gas-phase dissociation Ge(NHMe)(NEtMe) → Ge(NHMe) + NEtMe | ωB97M-V//ωB97X-D3(BJ) (remark: not checked against measurements) | bond dissociation energy at 0 K: 3.00 eV
slab model of the orthorhombic Pca21 HfO$_2$ (101) surface (free-standing, 8 cation layers), polarization along c, 1 F⁻ adsorbed on the positive surface and 1 O replaced by F on the negative surface per 36 Å² cell | HSE06 on r2SCAN+rVV10 geometries (remark: not checked against measurements; the k-mesh can miss a band edge) | ionization energy I at the face with positive polarization charge: 7.66 eV | IP on the negative side of the polarization: 8.24 eV | electron affinity (positive polarization face): 2.31 eV | electron affinity of the negative polar surface: 2.89 eV | calculated band gap (counting any surface states): 5.35 eV
a-SiCN:H with 39 at.% H (modeled as Si$_{36}$N$_{22}$C$_{28}$H$_{54}$), reaction Si-N + H2O → Si-OH + H-N of one molecule with one Si-N bond, one representative bond, d(Si–N) = 1.72 Å, forming ∠Si–N–Si = 120° and 127°, attacked Si bound to 4 N, leaving N to 3 Si | r2SCAN on r2SCAN+rVV10 geometries (remark: the same calculation in r2SCAN+rVV10 missed its lab check on reaction energies; the glass is a bond-switching model; other bonds change too; the attacked bond doesn't fully break) | overall reaction energy from the free gas molecule and guest-free glass to the product (negative if downhill): 1.14 eV
HCl/F-covered AlN(0001), 3 F per 4 top Al, coverage 1.00 per nm², reacted: split into Cl (on Al) and H (on F), 1 Cl-H bond opened | RPBE-D3//r2SCAN+rVV10 (remark: not checked against measurements; the slab has an unscreened polarization field; other products may be lower) | reactive chemisorption energy, gas-phase reference (negative = exothermic): -1.13 eV
cyclo[C(CH$_3$)(SiI)CHCHCHCH]* → MeCp* + SiI* on Si-terminated PtSi(011) (b < a < c) | RPBE//rev-vdW-DF2 (remark: the saddle is mainly another motion than the bond's breaking; further bonds break past the saddle) | intrinsic activation energy of the surface step, from the adsorbed reactant: 0.76 eV
amorphous Ta$_2$O$_5$ surface with an OH density of 4.7 nm⁻², reaction O-H* + Ru(PhEt)(Et-chd) → O-Ru(PhEt)(Et-chd·H)* (Ru(PhEt)(Et-chd) = (1-ethyl-1,4-cyclohexadiene)(ethylbenzene)ruthenium), cell footprint 1.27 nm² | r2SCAN+rVV10 (remark: not checked against measurements; a structure isn't fully relaxed; one patch of a glass that a learned potential made; the path runs on past a lower product; the slab has a lower form) | reaction energy from the separated reactants to the adsorbed products: -1.06 eV
polar orthorhombic (Pca21) HfO$_2$ with Gd on 6.25% of the cation sites and compensating vacancies on 1.56% of the O sites, (001)-oriented film, ε = +2% (biaxial), one Hf$_{30}$Gd$_2$O$_{63}$ special quasirandom structure, monodomain, x1 along the long cell axis, x3 along P referenced to fluorite | r2SCAN (remark: not checked against measurements) | d$_{33}$,f along the film normal: -6.26 pm/V
interstitially incorporated H close to where the SiO$_2$ film meets the Si(001) substrate in model 3, 8.3 Å into the Si from interface 1, bonded to 2 Si at charge +1, bonded to 1 Si at charge -1 | HSE06 (remark: one site in one model; this method missed its lab check) | ε(+1/-1) − E$_{VBM}$, Si: 0.76 eV | (+1/-1) charge transition level below the CBM of Si: 0.37 eV | E$_t$ − E$_v$ (+1/-1), a-SiO$_2$: 4.17 eV | E$_C$ − E$_t$ (+1/-1, a-SiO$_2$): 3.31 eV
Mo in place of one Si atom 2.1 Å below the Sc-terminated ScSi(010) surface, axes c < a < b, Mo relaxes off the site | rev-vdW-DF2 (remark: a host atom moved far off its site) | vertical offset of Mo above the highest atoms of the clean substrate: -1.37 Å | off-centre displacement of the molybdenum atom: 1.07 Å | shortest Mo–Si distance: 2.52 Å | shortest Mo–Sc distance: 2.62 Å | Bader charge on Mo: -1.05 e | max. host atom displacement: 1.31 Å
h-BN-like Al$_{0.83}$Sc$_{0.17}$N with 2.08% Y substitution on the cation sublattice, layers constrained to be planar, 0 GPa, Al$_{39}$Sc$_8$YN$_{48}$ quasirandom supercell, single configuration | r2SCAN+rVV10 | mean q$_B$(Al): 2.52 e | mean q$_B$(Y): 1.95 e | mean q$_B$(Sc): 1.88 e | mean q$_B$(N): -2.40 e
CoOF⁺ formation from gas-phase CoOF$_2$ (e⁻ + CoOF$_2$ → CoOF⁺ + F + 2e⁻) | B2GP-PLYP-D3(BJ)//ωB97X-D3(BJ) (remark: not checked against measurements; a ground state's spin is unsure) | reaction threshold energy from thermochemistry at 0 K: 15.16 eV
MoSi$_2$ (molybdenum disilicide) in No. 139, free-standing [100] NW (diameter 1.06 nm), 21 atoms/cell, cell formula Mo$_7$Si$_{14}$ | RPBE on rescaled r2SCAN geometries (remark: functionals differ widely on its moments; its moments gain little, and may vanish with more k-points) | maximum atomic magnetic moment: 0.09 μ_B | algebraically smallest magnetic moment on any atom (largest moment defined as positive): 0.00 μ_B | sum of local magnetic moments per 21-atom cell: 0.11 μ_B
Ir (iridium) in No. 225, Fe$_{Ir}$ | PBEsol + defect scattering theory (remark: spin-orbit coupling would change it; the functionals differ widely) | dρ_0/dc (c → 0): 2.10 μΩ cm per at.%
single Ge atom adsorbed on free-standing puckered GeSe monolayer | r2SCAN+rVV10 | stable charge state at midgap Fermi level: 0.00 e
the reactant complex of the gas-phase reaction Si(CH3)3(NHSi(CH3)3) + Si(OH)(NH2)3 → Si(CH3)3(OSi(NH2)3) + Si(CH3)3(NH2), singlet; second reactant: a molecular model of a silanol on nitride; surface modeled: silicon nitride | ωB97X-D3(BJ) | d(Si–N) for the bond broken by the reaction: 1.74 Å | Mayer bond order (MBO) of the Si–N bond cleaved during the reaction: 1.01 | d(H–O) for the bond broken by the reaction: 0.98 Å | Mayer bond order (MBO) of the H–O bond cleaved during the reaction: 0.88 | r(Si–O) for the bond made in the reaction: 3.63 Å | bond order (Mayer) of the Si–O bond formed on going from reactants to products: 0.03
polar orthorhombic ZrO$_2$ (space group 29) with a cation-site Ge fraction of 6.25%, (001) layer under equibiaxial strain of -3%, one Zr$_{30}$Ge$_2$O$_{64}$ special quasi-random cell, domain-wall-free switching through Pbcm with oxygen displaced across the cation layers | LDA (remark: not checked against measurements) | ΔE$_{sw}$ (switching barrier): 93.7 meV per formula unit | E$_{reversed}$ − E$_{initial}$ (dopants fixed in place): 0.5 meV per formula unit | spontaneous polarisation along c, taken as half the switched charge: 73.3 μC/cm²
substitutional chlorine impurity (Cl_O) in amorphous InGaZnO$_4$, original O-site coordination: 1 Zn + 3 In at 1.97, 2.06, 2.20 and 2.21 Å, respectively | r2SCAN (remark: a learned potential made the glass; not checked against measurements; one site in one model) | reaction energy for filling the oxygen vacancy with ½Cl$_2$ (charge state 0 → +1, Fermi level at the CBM, negative if favorable): -1.68 eV | reaction energy for filling the oxygen vacancy with ½Cl$_2$ (charge state +2 → +1, Fermi level at the CBM, negative if favorable): -1.52 eV
electron-impact dissociative attachment of ReS3 gas forming ReS2 and S⁻ | CCSD(T)//ωB97X-D3(BJ) (remark: not checked against measurements; some of this molecule's thresholds have a large triples correction) | reaction threshold energy from thermochemistry at 0 K: 2.90 eV
β-Si$_3$N$_4$(0001) surface with 6.0 NH$_2$ and 6.0 NH groups per nm², N atom (in C9H17HfN2; bonded to 2 C and Hf; accepting an H bond from N; one of 2 alike) of the adsorbed product of the step N-H* + HfCp(NMe2)3 → N-Hf(C5H5)(NMe2)2* + HNMe2, adsorption density 0.67 nm⁻² | r2SCAN on r2SCAN+rVV10 geometries (remark: the product may have lower forms) | ground-state q$_{Bader}$(N): -1.31 e | q$_{Bader}$(N) with the core hole (hole charge included): -1.20 e | Bader electrons gained by the adsorbate upon core-hole creation (overestimates the charge transfer): 0.14 | spread of the N 1s initial-state shifts across like atoms (highest minus lowest): 0.05 eV
slab model of the orthorhombic Pca21 Hf$_{0.5}$Zr$_{0.5}$O$_2$ (011) surface (free-standing, 8 cation layers), polar axis c, Hf and Zr in alternate planes, at -3% biaxial strain, bare, faces named by its polarization as cut | r2SCAN+rVV10 (remark: not checked against measurements; the film left that phase as it relaxed, and what it became depends on the search) | average bond length of 3-fold coordinated O at the positive polar surface: 2.12 Å | average Bader charge of 3-fold coordinated O on the positive polar surface: -1.31 e
the aqueous cleavage of the Si-Ge bond of SiH2(OH)-Ge(SiH3)3 (a cluster model of SiGe) by HF, 3 further explicit waters, etchant at 1 mol/L, associative path | PBE0-D3(BJ)/SMD//B3LYP-D4 (remark: this method missed its lab check; ωB97M-V's barriers for Ge and SiGe are far above those from measured etch rates) | Gibbs free energy barrier at 25 °C (largest rise from the reactants or any preceding minimum): 54.2 kJ mol⁻¹ | log10 of the Eyring rate constant per bond (s⁻¹) at 25 °C and 1 M etchant: 3.3
SiO2 on Si0.5Ge0.5(001) strained to Si, Si dangling bond (backed by two Si and one Ge, a model of the Pb1 centre) near the interface, 1.0 Å into the Si0.5Ge0.5 from interface 1, total charge +1, reaction: Si-H + H in a bond of the channel → bare Si + H2 | HSE06 + transition-state theory with a kT/h prefactor (remark: one path at one site in one model; this method missed its lab check) | log10(k$_{reverse}$ [s⁻¹]) at 125 °C, incl. ZPE: 3.9 | log10(k$_{reverse}$ [s⁻¹]) at 400 °C, incl. ZPE: 7.8
the gas-phase dissociative electron attachment e⁻ + OsOCl2 → OsOCl⁻ + Cl | PBE0-D3(BJ)//ωB97X-D3(BJ) (remark: not checked against measurements) | reaction threshold energy from thermochemistry at 0 K: 1.59 eV
gas-phase reaction SiBr4 → SiBr3 + Br | PBE0-D3(BJ) | 298 K enthalpy of reaction: 355.2 kJ mol⁻¹ | reaction entropy at 298 K and 1 bar: 154 J/(mol K)